First-principles data

crystal	system	theory	remark	result
adsorbed cyclic CH2CH2CHCHCH on the HfN(100) surface exposing both Hf and N	-	r2SCAN+rVV10//rev-vdW-DF2	the same calculation in rev-vdW-DF2 missed its lab check; the program warned about an electronic state	formation energy relative to CH4(g) and H2(g) 4.22 eV
amorphous In-Ga-Zn oxide (In:Ga:Zn = 2:1:3)	O atom (bonded to 4 In; 3.79 Å from the defect) at an O vacancy holding one H (charge +1; as H on metal; the missing O was bonded to 2 In and 1 Zn; nearest metals Zn at 1.8 Å, In at 2.0 Å, In at 2.3 Å, In at 3.3 Å and Zn at 3.5 Å)	r²SCAN	not checked against measurements; a learned potential made the glass; without the cell's charged background, about 0.2 eV higher per unit of positive charge; with the core hole its sign may differ	O 1s binding energy shift without final-state effects, relative to the O average in the defect-free film 0.04 eV; initial-state chemical shift of the O 1s XPS binding energy from the same atom's defect-free value -0.02 eV